DFT results

Compound & Case & Functional & Remark & Mean Bader charge per atom for 6 La atoms lying 2.8 Å from the defect center [e] & Mean Bader charge per atom for 6 O atoms lying 3.1 Å from the defect center [e] & Mean Bader charge per atom for 3 O atoms lying 3.9 Å from the defect center [e] & Mean Bader charge per atom for 6 O atoms lying 5.1 Å from the defect center [e] \\
\hline
A-La$_2$O$_3$ & hydrogen interstitial next to the oxygen vacancy, net charge +1, on the oxygen lattice site with 6 O–La bonds of 2.73 Å & r²SCAN & the H fills the vacancy & 2.06 & -1.37 & -1.44 & -1.36 \\